Computed values

[HSE06] tetragonal Ba2TiMoO6 (I4/mmm), neutral B interstitial defect, 30 atoms per supercell: mean density of states in a window of roughly ±0.4 eV centred on EF = 0.339 states/eV per atom
[HSE06] tetragonal Zr4NiZn3 (P4/mmm), Hg at the Zn position (site 2 of 2), 1-in-12 replacement (remark: doubtful: the cells may differ in a second way, such as a distortion that only some of them made, so their differences needn't come from the stated change): ΔE_sub = 0.08 eV
[PBEsol] orthorhombic Hf3Ni4Si4 (Immm), neutral Hf vacancy defect (12-fold site), 33-atom supercell, elemental reference states: energy of formation = 4.28 eV
[SevenNet-0 (machine-learned potential)] CoAlGe (P4/nmm), Si substituting for Ge, 1 in 8: ΔE_sub = -0.36 eV